Computed values

## (100) germanium substrate, originally bare with buckled dimers in a p(2×2) pattern, that has taken up 7.8 × 10¹⁴ F atoms cm⁻², recoil ejection of F from the surface, outermost F coordinated to 1 Ge of the surface, kicked straight out along the normal, lateral cell area 1.28 nm², 0 K
DFT (r2SCAN) results
F–Ge bond length to the surface before the recoil: 1.74 angstrom
net Bader charge of the kicked fluorine atom prior to recoil: -0.64 e